Calculated properties

HSE run on 4H-SiC (P63mc), Fe substituting for C, iron shifted off the quasicubic carbon position in the 4H phase, relaxed geometry, net charge +2, 2 unpaired electrons (remark: from a small supercell, whose images affect the defect strongly) finished: Fe self-force constant along the softest principal axis = 6.5 eV/Å², on-site force constant of Fe along the intermediate principal axis = 19.2 eV/Å², on-site spring constant k_max of iron in the direction of greatest stiffness = 19.4 eV/Å²